Simulation summary

Ga$_{2}$Al$_{2}$NP$_{3}$ (Pm) was studied in PET-MAD-S 1.6 (machine-learned potential), where its incompressibility equals 99 GPa.

Cu$_{2}$Pt$_{3}$ (P$\bar{3}$m1) was studied in EAM (force field), where its incompressibility equals 204 GPa.

MnCoPt$_{2}$Ni$_{4}$ (Pmm2) was studied in PET-OMat-S (machine-learned potential), where its incompressibility equals 179 GPa.

CoCu$_{5}$Sn$_{6}$ (R$\bar{3}$) was studied in SevenNet-l3i5 (machine-learned potential), where its incompressibility equals 79 GPa.

LiInSn$_{2}$O$_{6}$ (Pmm2) was studied in MACE-MPA-0+D3(BJ) (machine-learned potential), where its incompressibility equals 94 GPa.

rock-salt InAs (Fm-3m) was studied in PET-OMat-S (machine-learned potential), where its incompressibility equals 64 GPa. Measurements on it find a bulk modulus of 40.6 GPa (6-coordinate, high-pressure phase).

Within DFT (PBEsol), RbAg3BrICl2 (P4/mmm) is found to have an incompressibility of 32 GPa.

Within SevenNet-l3i5 (machine-learned potential), ZrSiO$_{4}$ (Cmmm) is found to have an incompressibility of 247 GPa. Measurements on ZrSiO4 (zircon, I41/amd) find a bulk modulus of 227.9 GPa (single crystal, 298 K, adiabatic, nonmetamict).